HISS run on monoclinic HfO2, interstitial Ag atom, net spin 0 μB at charge +1 and 1 μB at charge 0 (remark: one charge is never the lowest (negative U); such values missed their lab check) finished: vertical optical transition energy for electron ionization at q = 0 = 1.98 eV